Calculations on Ta7Mo (space group C2/m, No. 12) with EAM (force field) yield a G_H of 73.21 GPa, a Young's modulus (Voigt–Reuss–Hill average) of 195.7 GPa, a Hill-averaged Poisson ratio of 0.337, a longitudinal sound velocity v_l (polycrystalline) of 4.308 km/s, a speed of sound (shear waves, polycrystal) of 2.138 km/s and an elastic Debye temperature θ_D of 274.3 K.

With PET-MAD-S 1.6 (machine-learned potential), we obtain for TaW2Mo13 (space group P4/mmm) a G_H of 98.86 GPa, a Young's modulus (Voigt–Reuss–Hill average) of 251.5 GPa, a C11 of 322.2 GPa, a C12 of 114.2 GPa, a C13 of 114.8 GPa and a C33 of 321.2 GPa.

With MACE-MPA-0 (machine-learned potential), we obtain for CuAlSnSe4 (space group Imma, No. 74) a G_H of 26.37 GPa, a Young's modulus (Voigt–Reuss–Hill average) of 68.75 GPa, a Hill-averaged Poisson ratio of 0.303, a longitudinal sound velocity v_l (polycrystalline) of 4.124 km/s, a speed of sound (shear waves, polycrystal) of 2.191 km/s and an elastic Debye temperature θ_D of 257.5 K.

Calculations on ScPtPd2 (space group P4/mmm, No. 123) with SevenNet-0 (machine-learned potential) yield a G_H of 42.54 GPa, a Young's modulus (Voigt–Reuss–Hill average) of 116.4 GPa, a C11 of 190.3 GPa, a C12 of 129.0 GPa, a C13 of 120.4 GPa and a C33 of 207.0 GPa.